First-principles data

dissociation of CH₃C* into CH₃* and C* on Si-terminated C49 TiSi₂(021) (lattice parameters a < c < b); rev-vdW-DF2 (remark: this method missed its lab check); activation barrier from the adsorbed reactant 1.42 eV